DFT results

Task: estimate the HSE06+D3 result for γ-InSe [R3m, #160] (under uniaxial strain of +2% in the [1-100] direction, other dimensions fixed).
Answer: mean distance to the nearest neighbour 2.647 Å, shortest distance from Se to its first shell of neighbours 2.647 Å and longest distance from Se to its first shell of neighbours 2.657 Å

Task: estimate the r2SCAN+D3(BJ) result for SnPt3Se8 [C2/m] (+1.12% shear strain between [010] and [100]).
Answer: mean distance to the nearest neighbour 2.530 Å, shortest distance from Se to its first shell of neighbours 2.516 Å and longest distance from Se to its first shell of neighbours 2.694 Å

Task: estimate the PBEsol result for CsNa2Bi [Fm-3m] (on the lattice of CsNa2Sb).
Answer: mean distance to the nearest neighbour 3.459 Å and mean distance from the Bi site to its 8 nearest neighbours 3.459 Å

Task: estimate the r2SCAN result for Ti3NbC2N2 [R3m, #160] (under uniaxial strain of -4.5% in the [11-20] direction, other dimensions fixed).
Answer: mean distance to the nearest neighbour 2.095 Å, shortest distance from Nb to its first shell of neighbours 2.152 Å and longest distance from Nb to its first shell of neighbours 2.227 Å

Q: What does HSE06+D3 give for C10H14MgN4O8 [P-1, #2] (+1.5% biaxial strain in (001), no Poisson relaxation)?
A: The mean distance to the nearest neighbour is 1.140 Å, the shortest distance from H to its first shell of neighbours is 0.972 Å and the longest distance from H to its first shell of neighbours is 1.084 Å.

Q: What does HSE06 give for Mg4Sn3GeAs8 [P1, #1] (under uniaxial strain of +2% in the [001] direction, other dimensions fixed)?
A: The mean distance to the nearest neighbour is 2.564 Å, the shortest distance from Ge to its first shell of neighbours is 2.450 Å and the longest distance from Ge to its first shell of neighbours is 2.462 Å.

Q: What does r2SCAN give for Ga7P5Sb2 [R3m] (on the lattice of In7P5Sb2)?
A: The mean distance to the nearest neighbour is 2.558 Å and the mean distance from the Ga site to its 4 nearest neighbours is 2.641 Å.

Q: What does r2SCAN give for PdPt3Se8 [R-3, #148] (+2.4% biaxial strain in (0001), no Poisson relaxation)?
A: The mean distance to the nearest neighbour is 2.583 Å, the shortest distance from Se to its first shell of neighbours is 2.566 Å and the longest distance from Se to its first shell of neighbours is 2.827 Å.